Formula, Symmetry, System, Method, Remark, Conduction-band effective mass [m_e]
SeSn2Te, No. 31, +1.6% axial strain in the [100] direction, TASK, -, 0.23
SrSnO3, Imma, "+3.6% uniaxial strain along [010], other dimensions held", r²SCAN, -, 0.32
AgIn2LiSe4, No. 82, "biaxial ε_∥ = +1%, (100) plane", GLLB-SC, -, 0.16
C2H8N2, No. 14, external pressure of 1 GPa, rVV10, -, 0.60
C7H8N4Te, P21, "-3% biaxial strain in the (010) plane, other dimensions held", rVV10, doubtful: the cell isn't fully relaxed, 3.82
C8H12S4, No. 2, -, HSE06+D3, doubtful, 2.44
C2GeSi, No. 156, external pressure of 4 GPa, GFN1-xTB (tight binding), -, 0.78
CsSnSb, P63mc, -, r²SCAN, -, 0.19